First-principles data

## AlCd$_2$KS$_4$ [I$\bar{4}$2m, #121]
r2SCAN results
electron effective mass m*: 0.21 m₀

## Cu$_2$Mo [Fd$\bar{3}$m, #227]
r2SCAN-L results
ΔE$_f$: 0.21 eV atom⁻¹

## HfN$_2$OTi [I4mm, #107]
r2SCAN results
remark: without LO-TO splitting
top zone-centre optical mode: 820 1/cm

## MgPbSSe [P1, #1]
PET-MAD-S 1.6 (machine-learned potential) results
ΔE$_f$: -1.07 eV atom⁻¹

## BCa$_3$O$_3$Sb [P6$_3$/mmc, #194]
MACE-MPA-0+D3(BJ) (machine-learned potential) results
V/N: 17.7 Å³ per atom

## FrRuCl2F4 [P-1]
LDA results
remark: not the ground state
largest atomic spin magnetic moment: 1.934 μ_B

## Cs$_2$I$_2$ORb$_2$ [I4/mmm, #139]
r2SCAN+D3(BJ)-ATM results
remark: doubtful
direction-averaged hole mass m$_h$ (harmonic mean): 1.524 m₀

## CaMgSe$_2$ [R$\bar{3}$m, #166]
r2SCAN results
lattice constant a: 4.033 angstrom
c: 19.77 angstrom
crystal density: 3.976 g cm⁻³
nearest-neighbor distance averaged over all atoms: 2.815 angstrom
shortest interatomic distance involving Mg: 2.775 angstrom

## pyrochlore Lu2Zr2O7 [Fd-3m]
revPBE0 results
theoretical direct gap E$_g$,dir: 4.876 eV

## Mg3ZnO4 [Pmmm], +1.2% biaxial strain in the (001) plane
vdW-DF2 results
elastic strain energy: 2.667 meV per atom
mean in-plane stress (negative in compression): 3.705 GPa

## Ga$_4$N$_3$P [Pm$\bar{3}$m, #221]
r2SCAN results
ΔE$_f$: 0.26 eV atom⁻¹

## δ′-NTi$_2$, biaxially strained by +2% in the (001) plane
rSCAN results
D(E) averaged from about 0.2 eV below to about 0.2 eV above E$_F$: 0.469 states/eV per atom

## OTaTi$_3$ [Pm$\bar{3}$m, #221]
HSE06 results
ΔE$_f$: -1.13 eV atom⁻¹

## Cl$_4$Cs$_2$Yb [I4/mmm, #139], +1.5% biaxial (001) strain at constant perpendicular cell length
HSE06 results
theoretical direct gap E$_g$,dir: 2.752 eV
elastic strain energy: 2.256 meV per atom
mean in-plane stress (negative in compression): 0.623 GPa

## Ba$_2$Rh [P6$_3$mc, #186]
PBEsol results
minimum optical phonon frequency ω$_{min}$ at the Γ point (imaginary modes negative): 12.72 1/cm
phonon-limited in-plane resistivity ρ$_{ab}$ at room temperature: 53.58 μΩ cm
phonon-limited electrical resistivity ρ$_c$ at room temperature: 39.07 μΩ cm
electron-phonon coupling constant λ: 0.311
electron MFP at room temperature: 5.933 nm

## PbGeSi4 [P3m1]
PBEsol results
incompressibility: 69 GPa